First-principles data

r²SCAN ΔSCF gives an Y_{Ti} center in tetragonal SrTiO3 (charge -1, atom: Sr with 12 O at 2.60 to 2.99 Å, 3.4 Å from the defect) (remark: such values missed their lab check, which had only other elements) a binding-energy shift of the Sr 3d photoemission peak from its position in the defect-free material of 0.12 eV, a Sr 3d initial-state CLS vs. defect-free bulk of 0.14 eV and a core-hole screening component of the strontium 3d XPS chemical shift vs. the defect-free crystal of -0.02 eV.